Computed values

[PET-OMAD-S (machine-learned potential)] trigonal Ta₆CN₂ in No. 149, +1.6% (101̄0) biaxial strain, out-of-plane dimension fixed: strain energy = 12.66 meV per atom, average in-plane stress (tensile positive) = 9.148 GPa
[PET-OMat-S (machine-learned potential)] monoclinic Zr₃HfSe₈ in No. 12, uniaxially strained by +2.4% along [100], zero transverse strain: strain energy = 2.819 meV per atom, uniaxial stress σ (positive in tension) = 1.399 GPa
[DFT (LDA)] L21 AlFe₂V, ε_[001] = -1.5%, uniaxial: strain energy = 3.226 meV per atom, uniaxial stress σ (positive in tension) = -6.246 GPa
[PET-MAD-S 1.6 (machine-learned potential)] ZrSeTe, nanosheet, uniaxial strain εyy = +1%, y in-plane and ⊥ shortest lattice vector: strain energy = 0.764 meV per atom, in-plane uniaxial stress (+ tensile, − compressive) = 0.560 N/m